First-principles data

| compound | symmetry | case | functional | remark | electron affinity [eV] | observed |
|---|---|---|---|---|---|---|
| BiSbTe3 | R3m | sheet, 3 layers | r2SCAN+rVV10 | doubtful | 4.27 | - |
| CsRbGeF6 | F-43m | (110) surface, 12.7 Å film | DFT (LDA) | - | 2.75 | - |
| AgO | P21/c | (001) surface, 10.7 Å film | revTPSS | - | 5.65 | - |
| beta-silicon nitride (0001) | - | 7.3 Å film | DFT (LDA) | - | 4.20 | Si3N4 (amorphous): electron affinity = 2.1 eV |
| SnSiGe2 (11-20) | #160 | 8.2 Å film, hydrogen-capped | DFT (r2SCAN) | - | 3.35 | - |
| 1T-HfS2 | P-3m1 | sheet, 2 layers | r2SCAN+D3(BJ) | - | 5.09 | - |
| indium(III) arsenide (InAs) | - | thin (110)-oriented layer, about 9 Å thick | DFT (LDA) | - | 4.45 | - |
| YTlBr4 | Cmmm | (010) surface, 15.7 Å film | DFT-PBE | - | 3.51 | - |
| InBPAs (11-20) | #156 | 3.7 Å film | DFT (r2SCAN) | - | 4.30 | - |
| SnGeSi (100) | #44 | 8.3 Å film, hydrogen-capped | DFT-PBEsol | - | 3.73 | - |
| SrCaH4 (010) | #26 | 6.9 Å film | HSE06+D3(BJ) | - | 1.01 | - |
| Al2AsSb (11-20) | #160 | 12.7 Å film | hybrid DFT (HSE06) | - | 4.03 | - |